formula  symmetry  system  theory  remark  result
L12 Ru3Nb  -  substitutional Mn on the Nb site (MnNb), 1 in 8  OFR2  doubtful: it includes the strain energy of another functional's geometry  substitution energy 1.23 eV
yttrium niobate(010)  P2/c  10.8 Å film  r2SCAN+D3(BJ)  -  ionization energy 7.34 eV